First-principles data

Formula	System	Theory	Remark	Result
bare monoclinic HfO2(-111)	ordered monolayer of the thiol C6H6S (R-SH → RS* + H*, R = phenyl, H* on a surface anion)	r2SCAN+rVV10 on rev-vdW-DF2 geometries	this kind of calculation missed its lab check; at one density or more, protons moved, so the layer isn't quite the equation's product	packing density with the lowest energy per molecule (out of 2.29 and 4.58) 2.29 molecules/nm²
Cu(111) (clean surface)	ordered monolayer of the carboxylic acid C7HF5O2 (R-COOH → RCOO* + ½ H2, R = pentafluorophenyl)	rev-vdW-DF2	this kind of calculation missed its lab check	packing density with the lowest energy per molecule (out of 2.6, 3.04 and 3.64) 3.64 molecules/nm²